Q: What does transition-state theory on r2SCAN+rVV10 give for the reaction O-H* + Ru(EtCp)2 → O-Ru(EtCp)* + EtCpH (Ru(EtCp)2 = bis(ethylcyclopentadienyl)ruthenium) at a full inhibitor layer of 1,3-dimethylimidazol-2-ylidene (bound by IMe + H* → C5H9N2*; 0.7 per nm²) on amorphous SiO2 with 4.1 OH per nm² (1.45 nm² cell, gas at 10 Pa) (remark: not checked against measurements; one patch of a glass that a learned potential made; the slab has a lower form; with estimated vibrations)?
A: The log10 of the prefactor of desorption of the gaseous product in s⁻¹ at 250 °C is 20.5.